DFT results

With r2SCAN, we obtain for B on Si's site next to interstitial H in β-Si3N4 in P63/m (charge 0) a Bader charge of N (one atom 1.5 Å from the defect's centre) of -2.27 e, a Bader charge of N (one atom 1.6 Å from the defect's centre) of -2.00 e, a Bader charge of N (one atom 1.9 Å from the defect's centre) of -2.28 e, a Bader charge of N (one atom 2.2 Å from the defect's centre) of -2.27 e, a Bader charge of Si (one atom 2.4 Å from the defect's centre) of 3.07 e and a Bader charge of N (one atom 2.8 Å from the defect's centre) of -2.30 e.
Calculations on an N atom (bonded to H and 2 Si) of intact adsorbed SiMe3(NHSiMe3) on uncovered (0001) face of ruthenium (0.99 nm⁻² coverage) with r2SCAN on r2SCAN+rVV10 geometries (remark: at best metastable, as a reacted form is lower) yield a Bader charge of N (ground state) of -1.97 e, a Bader charge of N (with the core hole, counting its charge) of -1.60 e and an adsorbate's gain of Bader electrons with the core hole (which overstates the charge transfer) of 0.40.
Calculations on the vacancy–Ge complex (VN–GeAl) in w-aluminium nitride (in the q = +2 charge state) with r2SCAN yield a Bader charge of N (mean over 3 atoms 2.4 Å from the defect's centre) of -2.14 e, a Bader charge of Al (mean over 2 atoms 2.5 Å from the defect's centre) of 2.29 e, a Bader charge of Al (one atom 2.7 Å from the defect's centre) of 2.35 e, a Bader charge of Al (one atom 2.9 Å from the defect's centre) of 2.42 e, a Bader charge of N (one atom 3.0 Å from the defect's centre) of -2.41 e and a Bader charge of N (mean over 3 atoms 3.2 Å from the defect's centre) of -2.41 e.
With r2SCAN, we obtain for a substitutional Al impurity at the Ga site (AlGa) in wurtzite gallium(III) nitride (in the q = 0 charge state) a Bader charge of N (mean over 4 atoms 1.9 Å from the defect's centre) of -1.81 e, a Bader charge of Ga (mean over 11 atoms 3.2 Å from the defect's centre) of 1.61 e and a Bader charge of N (one atom 3.2 Å from the defect's centre) of -1.62 e.
With r2SCAN on r2SCAN+rVV10 geometries, we obtain for an N atom (bonded to 2 H, and to 2 Rh of the surface) of intact adsorbed NH2 on uncovered (111) face of rhodium (1.01 nm⁻² coverage) a Bader charge of N (ground state) of -1.09 e, a Bader charge of N (with the core hole, counting its charge) of -1.20 e and an adsorbate's gain of Bader electrons with the core hole (which overstates the charge transfer) of 0.67.
With r2SCAN on r2SCAN+rVV10 geometries, we obtain for an N atom (in C8H25N4Zr; bonded to 2 C and Zr; one of 2 alike) of reacted Zr(NMe2)4 (turned into C8H25N4Zr (with H from the slab, on Hf and O)) on non-crystalline HfO$_{2}$ carrying 6.7 OH per nm² of surface (0.84 nm⁻² coverage) (remark: one small patch, and a learned potential made the glass; other products may be lower) a Bader charge of N (ground state) of -1.29 e, a Bader charge of N (with the core hole, counting its charge) of -1.21 e, an adsorbate's gain of Bader electrons with the core hole (which overstates the charge transfer) of 0.16 and a range of the initial-state N 1s shifts over the like atoms (highest less lowest) of 0.08 eV.
With r2SCAN, we obtain for an added N atom (bonded to 3 Ti at 2.08 to 2.27 Å and 2 Hf at 2.14 to 2.30 Å; 1.4 Å outside the electrode's outer plane that the polarization points away from) at N on O's site (1.4 Å outside the electrode's outer plane that the polarization points away from) in a stack of orthorhombic Hf$_{0.5}$Zr$_{0.5}$O$_{2}$ sandwiched between two TiN(111) electrodes (remark: one small model of the interface; the stack's own moments are left out) a Bader charge of N (ground state) of -1.84 e.
Calculations on an N atom (in C8H25HfN4; bonded to 2 C and Hf) of reacted Hf(NMe2)4 (turned into C8H25HfN4 (with H from the slab, on O)) on OH-covered 4H-SiC (0001) face (one OH per topmost silicon atom) (1.02 nm⁻² coverage) with r2SCAN on r2SCAN+rVV10 geometries (remark: an idealized termination; other products may be lower) yield a Bader charge of N (ground state) of -1.28 e, a Bader charge of N (with the core hole, counting its charge) of -1.20 e and an adsorbate's gain of Bader electrons with the core hole (which overstates the charge transfer) of 0.14.
With r2SCAN on r2SCAN+rVV10 geometries, we obtain for an N atom (bonded to 3 H, and to Ti of the surface) of intact adsorbed NH3 on bare TiN(100) (coverage 0.86 per nm²) a Bader charge of N (ground state) of -1.26 e, a Bader charge of N (with the core hole, counting its charge) of -1.51 e and an adsorbate's gain of Bader electrons with the core hole (which overstates the charge transfer) of 0.88.
With r2SCAN on r2SCAN+rVV10 geometries, we obtain for an N atom (in C4H10N; bonded to 2 C, and to Si and Ti of the surface) of reacted Ta(NtBu)(NEt2)3 (split into C12H29N3Ta (on Si and Ti) and C4H10N (on Si and Ti)) on bare C54-TiSi2(001) (coverage 0.64 per nm²) (remark: the thin slab distorts; the surface is metastable, as it has a lower form; other products may be lower) a Bader charge of N (ground state) of -1.47 e, a Bader charge of N (with the core hole, counting its charge) of -1.31 e and an adsorbate's gain of Bader electrons with the core hole (which overstates the charge transfer) of 0.51.
Calculations on an N atom (in C6H18N3Sn; bonded to 2 C and Sn, and to Ir of the surface; one of 2 alike) of reacted Sn(NMe2)4 (split into C6H18N3Sn (on Ir) and C2H6N (on Ir)) on uncovered (111) face of iridium (0.98 nm⁻² coverage) with r2SCAN on r2SCAN+rVV10 geometries (remark: other products may be lower) yield a Bader charge of N (ground state) of -1.16 e, a Bader charge of N (with the core hole, counting its charge) of -1.16 e, an adsorbate's gain of Bader electrons with the core hole (which overstates the charge transfer) of 0.72 and a range of the initial-state N 1s shifts over the like atoms (highest less lowest) of 0.11 eV.
With r2SCAN on r2SCAN+rVV10 geometries, we obtain for an N atom (in C10H24MoN3; bonded to 2 C and Mo; accepting an H bond from O) of the adsorbed product of the step O-H* + Mo(NtBu)2(NMe2)2 → O-Mo(NtBu)2(NMe2)* + HNMe2 on hydroxylated α-Al$_{2}$O$_{3}$(0001) slab carrying 15.3 bridging OH groups per square nanometer of surface (0.73 nm⁻² coverage) (remark: the product may have lower forms) a Bader charge of N (ground state) of -1.22 e, a Bader charge of N (with the core hole, counting its charge) of -1.18 e and an adsorbate's gain of Bader electrons with the core hole (which overstates the charge transfer) of 0.19.
Calculations on an N atom (in C4H12N2Si; bonded to 2 C and Si) of the adsorbed product of the step O-SiH(NMe2)2* + H → O-Si(NMe2)2* + H2 (earlier: SiH(NMe2)3 binds at O-H and loses NMe2 as HNMe2) on α-cristobalite SiO$_{2}$(101) slab with single (Q3) silanols at a coverage of 4.9 nm⁻² (0.61 nm⁻² coverage) with r2SCAN on r2SCAN+rVV10 geometries (remark: the product may have lower forms) yield a Bader charge of N (ground state) of -1.56 e, a Bader charge of N (with the core hole, counting its charge) of -1.34 e and an adsorbate's gain of Bader electrons with the core hole (which overstates the charge transfer) of 0.10.
With r2SCAN on r2SCAN+rVV10 geometries, we obtain for an N atom (in C8H25N4Zr; bonded to 2 C and Zr; one of 3 alike) of reacted Zr(NMe2)4 (turned into C8H25N4Zr (with H from the slab, on O)) on OH/H-terminated Si(100)-(2×1) (one of each per dimer, all OH on the same side of the dimer row) (0.85 nm⁻² coverage) (remark: other products may be lower) a Bader charge of N (ground state) of -1.31 e, a Bader charge of N (with the core hole, counting its charge) of -1.21 e, an adsorbate's gain of Bader electrons with the core hole (which overstates the charge transfer) of 0.14 and a range of the initial-state N 1s shifts over the like atoms (highest less lowest) of 0.25 eV.
With r2SCAN, we obtain for a nitrogen–boron divacancy (VN–VB) in h-boron nitride in No. 194 (at the measured lattice, charge 0, atom: N with 2 B at 1.44 to 1.53 Å and 1 N at 1.82 Å, 1.2 Å from the defect) a Bader charge of N (ground state) of -1.48 e.
With r2SCAN, we obtain for the vacancy–N complex (VO–NO) in sinoite (disilicon dinitride oxide) (in the q = -1 charge state) a Bader charge of N (one atom 1.7 Å from the defect's centre) of -2.22 e, a Bader charge of Si (mean over 2 atoms 1.8 Å from the defect's centre) of 2.29 e, a Bader charge of N (mean over 2 atoms 2.2 Å from the defect's centre) of -2.30 e, a Bader charge of Si (mean over 2 atoms 2.3 Å from the defect's centre) of 3.08 e, a Bader charge of N (mean over 2 atoms 2.6 Å from the defect's centre) of -2.30 e and a Bader charge of N (mean over 2 atoms 3.4 Å from the defect's centre) of -2.31 e.